With DFT-HSE06, we obtain for the (100) surface of SrAuBi2 [P4/nmm] (9.5 Å film) a computed VBM–CBM gap of 0.0 eV. With DFT-PBEsol, we obtain for an AcZnPO(100) slab [P4/nmm] (18.3 Å film) an ionization potential (IP) of 3.8 eV. Calculations on a substitutional Sr impurity at the Ba site (SrBa) (5-fold site) in tribarium tungstate (Ba3WO6) [C2/m] (1 in 12) with DFT-r2SCAN yield a length of lattice vector a of 10.50 Å, a b of 6.104 Å, a unit-cell parameter c of 6.286 Å, an avg. dopant–NN distance (5 neighbors) of 2.556 Å and a relative change in volume per atom of -0.770 %. Calculations on a neutral vacant Ir site (VIr) in IrPt [P4/nmm] (32-atom cell) with r2SCAN+D3(BJ)-ATM+SOC yield a density of states within about 0.4 eV of the Fermi energy of 1.029 states/eV per atom. Calculations on the (100) surface of GaAl4P2As3 [Imm2] (5.9 Å film) with PET-OMat-S (machine-learned potential) yield a surface energy per unit area of 0.8 J/m². Calculations on Fe5Al6 [Immm] with PBEsol+SOC yield a magnetic moment per atom of 0.4 μ_B/atom. With DFT-HSE06, we obtain for a neutral vacant Hf site (VHf) (site 2 of 2) in TiHf2NbC4 [P2/m] (32-atom cell) a density of states within about 0.4 eV of the Fermi energy of 0.183 states/eV per atom. Calculations on the (100) surface of WMoCr [P4/nmm] (7.6 Å film) with HSE12s+SOC yield a computed VBM–CBM gap of 0.0 eV. With DFT-r2SCAN, we obtain for Ba5SeS3Te [Cm] a mixing energy relative to Ba5Se4Te and Ba5S4Te in the I4/m structure of 2.740 meV/atom. With r2SCAN+rVV10, we obtain for an Y3CoAl3Sn2(10-10) slab [P-62m] (18.6 Å film) a density of states within about 0.2 eV of the Fermi energy of 0.382 states/eV per atom. Calculations on a substitutional Nb impurity at the Ta site (NbTa) in K4Ta3BiO12 [Im-3m] (1 in 6) with BEEF-vdW (remark: doubtful: the result may have an error that comes from the set-up or the analysis) yield a computed width of the largest electronic gap close to EF of 0.407 eV. With DFT-PBEsol, we obtain for Zr substituting for Hf (9-fold site) in Hf3Ni2Ge3 [Cmcm] (16.7% Zr) a density of states within about 0.4 eV of the Fermi energy of 0.544 states/eV per atom. With DFT-r2SCAN, we obtain for a neutral In-on-Nb antisite defect (InNb) in a sheet of InNbO3 (30-atom cell) (remark: doubtful) a vacuum work function of 5.1 eV. Calculations on a neutral N interstitial in SrPd12 [Immm] (26-atom cell) with r2SCAN+D3(BJ) yield a density of states within about 0.4 eV of the Fermi energy of 1.205 states/eV per atom. Calculations on Cu2InAlTe4 [I-4] with DSH yield a computed width of the largest electronic gap close to EF of 1.819 eV and a computed occupied-unoccupied gap of 1.819 eV. With DFT-HSE06, we obtain for Ge substituting for S (site 4 of 5) in ZnS [Cm] (1 in 20) (remark: doubtful) a computed width of the largest electronic gap close to EF of 1.160 eV, a total spin magnetic moment of the cell of 0.500 μB and a largest local magnetic moment (spin contribution) of 0.154 μB. As measured, undoped ZnS (phase not stated) has a band gap of 3.68 eV (bulk, approximate value).